{"compound": "F⁻ + AsO₂⁺ ion-pair channel of gas-phase AsO₂F under electron impact", "method": "r2SCAN-D4//ωB97X-D3(BJ)", "remark": "not checked against measurements", "reaction threshold energy from thermochemistry at 0 K [eV]": 11.31}
{"compound": "gas-phase ion-pair formation e⁻ + BH2(vinyl) → BH2⁺ + C2H3⁻ + e⁻", "method": "B2GP-PLYP-D3(BJ)//ωB97X-D3(BJ)", "remark": "not checked against measurements", "reaction threshold energy from thermochemistry at 0 K [eV]": 12.57}
{"compound": "dissociative (e,2e) reaction of gas-phase OH yielding O⁺ and atomic H", "method": "CCSD(T)//ωB97X-D3(BJ)", "remark": "not checked against measurements", "reaction threshold energy from thermochemistry at 0 K [eV]": 17.85}
{"compound": "gas-phase dissociative electron attachment e⁻ + Si(allyl)Me3 → SiMe3⁻ + allyl", "method": "B2GP-PLYP-D3(BJ)//ωB97X-D3(BJ)", "remark": "not checked against measurements", "reaction threshold energy from thermochemistry at 0 K [eV]": 2.46}
{"compound": "the gas-phase dissociative ionization e⁻ + Cu(OH)(Me-amd) → Cu(Me-amd)⁺ + OH + 2 e⁻", "system": "Me-amd: N,N'-dimethylacetamidinato", "method": "B2GP-PLYP-D3(BJ)//ωB97X-D3(BJ)", "remark": "not checked against measurements", "reaction threshold energy from thermochemistry at 0 K [eV]": 9.54}
{"compound": "the gas-phase dissociative ionization e⁻ + SiF3(NEtMe) → SiF3⁺ + NEtMe + 2 e⁻", "method": "PBE0-D3(BJ)//ωB97X-D3(BJ)", "remark": "not checked against measurements", "reaction threshold energy from thermochemistry at 0 K [eV]": 13.53}
{"compound": "the gas-phase ion-pair formation e⁻ + SiCl2(NHMe2) → SiCl2⁻ + HNMe2⁺ + e⁻", "method": "B2GP-PLYP-D3(BJ)//ωB97X-D3(BJ)", "remark": "not checked against measurements", "reaction threshold energy from thermochemistry at 0 K [eV]": 8.23}
{"compound": "gas-phase dissociative electron attachment e⁻ + SiMe3F → SiMe3 + F⁻", "method": "PBE0-D3(BJ)//ωB97X-D3(BJ)", "remark": "not checked against measurements", "reaction threshold energy from thermochemistry at 0 K [eV]": 3.39}
{"compound": "the gas-phase dissociative ionization e⁻ + TaF(OH) → TaF + OH⁺ + 2 e⁻", "method": "ωB97M-V//ωB97X-D3(BJ)", "remark": "not checked against measurements; a ground state's spin is unsure", "reaction threshold energy from thermochemistry at 0 K [eV]": 18.27}
{"compound": "gas-phase dissociative electron attachment e⁻ + GeMe(NMe2) → Ge(NMe2) + CH3⁻", "method": "B2GP-PLYP-D3(BJ)//ωB97X-D3(BJ)", "remark": "not checked against measurements", "reaction threshold energy from thermochemistry at 0 K [eV]": 2.70}
{"compound": "gas-phase dissociative ionization e⁻ + tBu-dad → (CH3)3CNCHCHN⁺ (as loosely held pieces) + tBu + 2 e⁻", "system": "parent molecule: 1,4-di-tert-butyl-1,4-diazabutadiene", "method": "ωB97M-V//ωB97X-D3(BJ)", "reaction threshold energy from thermochemistry at 0 K [eV]": 9.07}
{"compound": "the gas-phase dissociative ionization e⁻ + HfH2F → HfH2 + F⁺ + 2 e⁻", "method": "CCSD(T)//ωB97X-D3(BJ)", "remark": "not checked against measurements; a structure keeps a stray imaginary mode", "reaction threshold energy from thermochemistry at 0 K [eV]": 24.38}
{"compound": "gas-phase dissociative ionization e⁻ + InCl2(OSiMe3) → InCl2⁺ + OSiMe3 + 2 e⁻", "method": "PBE0-D3(BJ)//ωB97X-D3(BJ)", "remark": "not checked against measurements", "reaction threshold energy from thermochemistry at 0 K [eV]": 11.65}
{"compound": "dissociative attachment process e + CrOBr → O⁻ + CrBr in the gas phase", "method": "CCSD(T)//ωB97X-D3(BJ)", "remark": "not checked against measurements; some of this molecule's thresholds have a large triples correction", "reaction threshold energy from thermochemistry at 0 K [eV]": 3.74}
{"compound": "gas-phase dissociative electron attachment e⁻ + Sn(CH2SiMe3)Cl3 → SnCl3⁻ + CH2SiMe3", "method": "r2SCAN-D4//ωB97X-D3(BJ)", "remark": "not checked against measurements", "reaction threshold energy from thermochemistry at 0 K [eV]": -1.27}
{"compound": "the gas-phase ion-pair formation e⁻ + InClI → InI⁺ + Cl⁻ + e⁻", "method": "B2GP-PLYP-D3(BJ)//ωB97X-D3(BJ)", "remark": "not checked against measurements", "reaction threshold energy from thermochemistry at 0 K [eV]": 7.16}
{"compound": "the gas-phase ion-pair formation e⁻ + Cu(NH3) → Cu⁻ + NH3⁺ + e⁻", "method": "B2GP-PLYP-D3(BJ)//ωB97X-D3(BJ)", "remark": "not checked against measurements", "reaction threshold energy from thermochemistry at 0 K [eV]": 9.50}
{"compound": "gas-phase ion-pair formation e⁻ + ZrCl4(thf) → ZrCl3(thf)⁺ + Cl⁻ + e⁻", "system": "thf: tetrahydrofuran", "method": "B2GP-PLYP-D3(BJ)//ωB97X-D3(BJ)", "remark": "not checked against measurements", "reaction threshold energy from thermochemistry at 0 K [eV]": 6.96}
{"compound": "gas-phase dissociative electron attachment e⁻ + MgEtCl → MgEt⁻ + Cl", "method": "r2SCAN-D4//ωB97X-D3(BJ)", "remark": "not checked against measurements", "reaction threshold energy from thermochemistry at 0 K [eV]": 4.06}
{"compound": "gas-phase dissociative ionization e⁻ + Mo(O)EtCl → Mo(O)Et⁺ (rearranged) + Cl + 2 e⁻", "method": "ωB97M-V//ωB97X-D3(BJ)", "remark": "not checked against measurements; a ground state's spin is unsure", "reaction threshold energy from thermochemistry at 0 K [eV]": 11.73}
{"compound": "the gas-phase dissociative ionization e⁻ + AlMe(NH2) → Al(NH2)⁺ + CH3 + 2 e⁻", "method": "B2GP-PLYP-D3(BJ)//ωB97X-D3(BJ)", "remark": "not checked against measurements", "reaction threshold energy from thermochemistry at 0 K [eV]": 9.98}
{"compound": "the gas-phase ion-pair formation e⁻ + AsF2Cl → AsFCl⁺ + F⁻ + e⁻", "method": "PBE0-D3(BJ)//ωB97X-D3(BJ)", "remark": "not checked against measurements", "reaction threshold energy from thermochemistry at 0 K [eV]": 10.25}
{"compound": "Cl⁻ + Hf(NH₂)⁺ ion-pair channel of gas-phase HfCl(NH₂) under electron impact", "method": "B2GP-PLYP-D3(BJ)//ωB97X-D3(BJ)", "remark": "not checked against measurements; the spin-orbit correction may lower a closed shell slightly too much", "reaction threshold energy from thermochemistry at 0 K [eV]": 8.02}
{"compound": "dissociative electron capture by WCl₃(OH) in the gas phase giving WCl₃ + OH⁻", "method": "ωB97M-V//ωB97X-D3(BJ)", "remark": "not checked against measurements", "reaction threshold energy from thermochemistry at 0 K [eV]": 2.46}
{"compound": "dissociative ionization of gaseous Ir(CO)(NH₃) by electron impact to give Ir(CO) + NH₃⁺ + 2 e⁻", "method": "ωB97M-V//ωB97X-D3(BJ)", "remark": "not checked against measurements", "reaction threshold energy from thermochemistry at 0 K [eV]": 11.88}
{"compound": "the gas-phase ion-pair formation e⁻ + Sc(SH)2 → Sc(SH)⁺ + SH⁻ + e⁻", "method": "PBE0-D3(BJ)//ωB97X-D3(BJ)", "remark": "not checked against measurements", "reaction threshold energy from thermochemistry at 0 K [eV]": 7.90}
{"compound": "the gas-phase ion-pair formation e⁻ + 4-ClC6H4NH2 → C6H6N⁺ (SMILES Nc1cc[c]cc1) + Cl⁻ + e⁻", "system": "parent molecule: 4-chloroaniline", "method": "B2GP-PLYP-D3(BJ)//ωB97X-D3(BJ)", "remark": "not checked against measurements", "reaction threshold energy from thermochemistry at 0 K [eV]": 8.32}
{"compound": "the gas-phase dissociative electron attachment e⁻ + WF6 → WF5 + F⁻", "method": "ωB97M-V//ωB97X-D3(BJ)", "remark": "not checked against measurements", "reaction threshold energy from thermochemistry at 0 K [eV]": 1.58}
{"compound": "neutral loss of NH₂ on electron ionization of gaseous AlF(NH₂) (products: AlF⁺ + NH₂ + 2 e⁻)", "method": "CCSD(T)//ωB97X-D3(BJ)", "remark": "not checked against measurements", "reaction threshold energy from thermochemistry at 0 K [eV]": 12.00}
{"compound": "gas-phase dissociative ionization e⁻ + InMe2(AsH3) → InMe2 + AsH3⁺ + 2 e⁻", "method": "B2GP-PLYP-D3(BJ)//ωB97X-D3(BJ)", "remark": "not checked against measurements", "reaction threshold energy from thermochemistry at 0 K [eV]": 9.87}
{"compound": "F⁻ + SeF₃⁺ ion-pair channel of gas-phase SeF₄ under electron impact", "method": "PBE0-D3(BJ)//ωB97X-D3(BJ)", "remark": "not checked against measurements", "reaction threshold energy from thermochemistry at 0 K [eV]": 9.39}
{"compound": "the gas-phase dissociative electron attachment e⁻ + TiCl4(PMe3) → TiCl3(PMe3)⁻ + Cl", "method": "ωB97M-V//ωB97X-D3(BJ)", "remark": "not checked against measurements; far from the other functionals", "reaction threshold energy from thermochemistry at 0 K [eV]": 1.36}